DFT results

| crystal | case | theory | remark | result |
|---|---|---|---|---|
| Si(100)-(2×1), with one Cl on each dimer atom | reaction Cl* + SiH3Me → H* + SiH2MeCl (SiH3Me = methylsilane), 1.18 nm² cell, gas at 10 Pa | transition-state theory on HSE06-D3(BJ)//r²SCAN+rVV10 | r2SCAN+rVV10 missed its lab check on sticking probabilities | log10 of the net rate per site in s⁻¹, ignoring competing reactions (150 °C) -14.5; log10 of the net rate per site in s⁻¹, ignoring competing reactions (250 °C) -11.6; log10 of the net rate per site in s⁻¹, ignoring competing reactions (350 °C) -9.6; log10 of the net rate per site in s⁻¹, ignoring competing reactions (450 °C) -8.1 |
| non-crystalline Ta2O5 with 4.7 surface OH groups per square nanometer | bis(ethylcyclopentadienyl)ruthenium adsorbed on a full inhibitor layer of acetylacetone (enol) (bound by Hacac + OH* → C5H7O2* + H2O; 3.1 per nm²), less one molecule per cell,, surface cell area 1.27 nm² | transition-state theory on optB88-vdW//r²SCAN+rVV10 | not checked against measurements; one patch of a glass that a learned potential made; the slab has a lower form; with estimated vibrations | Arrhenius activation energy of molecular desorption (250 °C) 1.26 eV; log10 of the rate constant of molecular desorption in s⁻¹ (150 °C) 3.2; log10 of the rate constant of molecular desorption in s⁻¹ (250 °C) 6.1; log10 of the rate constant of molecular desorption in s⁻¹ (350 °C) 8.0 |
| a-MoO3 with 4.1 OH/nm² (Mo native oxide model) | tetrakis(dimethylamido)hafnium adsorbed on a full inhibitor layer of (dimethylamino)trimethylsilane (bound by SiMe3(NMe2) + H* → SiC3H9* + C2H7N; 2.7 per nm²), less one molecule per cell,, surface cell area 1.46 nm² | transition-state theory on r²SCAN+rVV10 | not checked against measurements; one patch of a glass that a learned potential made; with estimated vibrations | Arrhenius activation energy of molecular desorption (250 °C) 1.43 eV; log10 of the prefactor of molecular desorption in s⁻¹ (250 °C) 20.0; log10 of the rate constant of molecular desorption in s⁻¹ (150 °C) 2.9; log10 of the rate constant of molecular desorption in s⁻¹ (250 °C) 6.2; log10 of the rate constant of molecular desorption in s⁻¹ (350 °C) 8.4 |
| Σ = 3 asymmetrical [1-10] tilt boundary (77-2)/(1 1 10) in b.c.c. tungsten | - | DFT (r2SCAN) | not checked against measurements | work of separation 6.03 J/m² |
| α-cristobalite SiO2(101) with 4.9 single silanols per nm² | Cl atom (in Cl3HfMgO; bonded to Hf) of the adsorbed product of the step Mg-O-H* + HfCl4 → Mg-O-HfCl3* + HCl (earlier: MgCp2 binds at O-H and loses Cp as CpH, then H2O replaces the grafted group's Cp with OH, releasing CpH), coverage 0.61 per nm² | HSE06 ΔSCF on r²SCAN+rVV10 geometries | not checked against measurements; the product may have lower forms | core-level Cl 2p3/2 binding-energy shift (relative to Cl bonded to Hf in gaseous HfCl4) -1.25 eV |
| Cu(acac)2 adsorbed on Al-terminated θ-CuAl2(001) precovered with 1.6 acac per nm² | 1.83 nm² cell, acac: acetylacetonate | r²SCAN+rVV10//rev-vdW-DF2 | the same calculation in rev-vdW-DF2 missed its lab check on clean surfaces; the surface itself rearranges; the layer rearranges into a higher form than its reference, and a lower one may exist; it may split as it lands | adsorption energy (negative if bound) -4.18 eV |
| CH2C(CH2)N adsorbed on the Ni/Si termination of NiSi(111) | - | rev-vdW-DF2 | this method missed its lab check; the surface itself rearranges | formation energy (against CH4(g), NH3(g) and H2(g)) 2.02 eV |
| bare Pt(111) | reaction MoO2Br2 → MoO2Br* + Br*, 1.07 nm² cell | RPBE//r²SCAN+rVV10 | r2SCAN+rVV10 missed its lab check on barriers; its electronic state is in doubt | transition-state energy (relative to the separated reactants) 0.81 eV |
| aqueous complexation reaction [Ru(H2O)6]³⁺ + C6H5O⁻ = [Ru(C6H5O)(H2O)5]²⁺ + H2O | ligand, in any protonation state: phenolate | ωB97M-V/SMD//B3LYP-D4 with no outer waters | this method missed its lab check; the method's mean absolute error on like measurements is 8.1 log units | log10 of the binding constant at 25 °C 21.9; standard Gibbs energy of reaction at 25 °C -124.9 kJ/mol |
| an O vacancy holding one H in amorphous In-Ga oxide (In:Ga = 1:2) | 24 sampled sites that can trap electrons, Fermi level at the conduction band minimum | DFT (r2SCAN) | a learned potential made the glass; not checked against measurements | share of sites whose stable charge is +1 100 % |
| CH3CHNCH3 adspecies on the Si-terminated (011) surface of IrSi (cell axes b < a < c) | - | rev-vdW-DF2 | - | zero-point energy change on adsorption 0.06 eV; net Bader charge on the adsorbate -0.10 e; work function change on adsorption (one adsorbate per 1.57 nm²) -0.97 eV; highest harmonic wavenumber of the adsorbate 3041 cm-1 |
| Pca2₁ ZrO2 with 6.25% In on cation sites, compensated by vacancies on 1.56% of O sites | mechanically free, single Zr30In2O63 SQS, monodomain, long axis as 1, polarization as 3, sign of P taken from the fluorite reference | r²SCAN+rVV10 | not checked against measurements | piezoelectric constant e33 -1.36 C/m²; piezoelectric constant e31 -1.42 C/m²; piezoelectric constant e32 -1.61 C/m²; piezoelectric constant e15 -0.15 C/m²; piezoelectric constant e24 0.70 C/m² |
| Mo(110) (clean surface) | Cl atom (in ClH2Si; bonded to Si) of the adsorbed product of the step SiH2Cl2 → SiH2Cl* + Cl*, surface coverage 0.89 nm⁻² | r²SCAN on r²SCAN+rVV10 geometries | the product may have lower forms | Bader charge of Cl (ground state) -0.74 e; Bader charge of Cl (with the core hole, counting its charge) -0.06 e; adsorbate's gain of Bader electrons with the core hole (which overstates the charge transfer) 0.70 |
| InGaZnO4 in a low-density amorphous state at 5.24 g/cm³ | Ga atom (neighbours O at 1.82, 1.83 and 1.86 Å; H at 1.62 Å; nearest metal Ga at 3.06 Å; 1.62 Å from the defect) at an O vacancy holding two H (charge +2; as one H on metal and a hydroxyl; the missing O was bonded to 2 In and 1 Ga; nearest metals Ga at 1.8 Å, In at 2.3 Å, In at 2.4 Å, Ga at 3.2 Å and In at 3.4 Å) | r²SCAN ΔSCF | not checked against measurements; a learned potential made the glass; without the cell's charged background, about 0.2 eV higher per unit of positive charge | core-level Ga 2p binding-energy shift (relative to its element's mean in the defect-free film) 0.44 eV |
| gaseous Ru(C2Me2)(CO)3⁻ | doublet, anion of: (2-butyne)tricarbonylruthenium | ωB97X-D3(BJ) | - | zero-point energy 2.983 eV |
| aqueous-phase silicon–oxygen bond scission by HF2⁻ in silicon oxynitride modeled as the Si(NH2)(OH)2-OSiH3 cluster | 3 additional explicit water molecules, 1 M etchant, associative mechanism | ωB97M-V/C-PCM//B3LYP-D4 | this method missed its lab check; the change with temperature is unreliable; probably overstates the barrier, as another protonated group would leave first | log10 of the Eyring rate per bond in s⁻¹ (80 °C, 1 mol/L of etchant) 4.0 |